Crystal, Space group, Case, Functional, Remark, CQ(⁶⁹Ga) [MHz], Spin density integrated over the atom's Voronoi cell [electrons]
wurtzite GaN, P63mc, "Ca on Ga's site next to Mn on Ga's site, charge 0, spin 3/2, about Cs symmetry, nucleus: Ga with 4 N at 1.94 to 2.03 Å, 3.15 Å from the atom with the most spin", r2SCAN on HSE06 geometries, -, 19.3, 0.006
alpha-aluminum oxide, -, "gallium–gallium complex (Ga_Al–Ga_Al), charge -1, spin 1/2, about C1 symmetry, nucleus: Ga with 6 O at 1.86 to 2.12 Å, part of the defect, 2.85 Å from the atom with the most spin", PBEsol on HSE06 geometries, this charge is never the stable one, 9.44, 0.005
beta-gallium(III) oxide, -, "carbon–iron complex (C_O–Fe_Ga), charge +3, spin 2, on the Ga site with 6 O at a mean 2.00 Å and the O site with 3 Ga at a mean 1.87 Å, about Cs symmetry, nucleus: Ga with 4 O at 1.79 to 1.92 Å, 2.8 Å from the atom with the most spin, mean of 2 alike", r2SCAN on HSE06 geometries, -, 34.6, 0.000
InGaZnO4 (IGZO), P2/m, "tungsten–vacancy complex (W_In–Va_Zn), Ga and Zn ordered in rows, charge 0, spin 1/2, on the In site with 6 O at a mean 2.19 Å, about C1 symmetry, nucleus: Ga with 5 O at 1.86 to 2.04 Å, 3.15 Å from the atom with the most spin", DD-PBE0 on HSE06 geometries, sensitive to the k-mesh, 20.7, 0.010